1. interstitial N inside the layer in free-standing monolayer 2H-MoSe2: HSE (remark: the same atoms are lower as another defect; such values missed their lab check) transition level above valence band (+1/0) 0.32 eV, transition level below conduction band (+1/0) 1.65 eV, transition level relative to the vacuum level (+1/0) -5.40 eV
2. the gas-phase dissociative ionization e⁻ + W(C6H6)(CO)2 → W(C6H6)(CO) + CO⁺ + 2 e⁻: r²SCAN-D4//ωB97X-D3(BJ) (remark: not checked against measurements) thermochemical threshold energy at 0 K 16.61 eV